Computed values

Task: estimate the DFT (r2SCAN) result for Sc2Tc2O7 (space group Fd-3m).
Answer: largest atom-resolved magnetic moment 1.66 μB, saturation magnetization 0.00 T and FM stabilisation energy against the most favourable competing order -47 meV per magnetic atom

Q: What does r²SCAN+rVV10 give for lanthanum aluminum telluride (LaAl3Te6) (space group #15)?
A: The calculated minimum direct energy gap is 1.84 eV.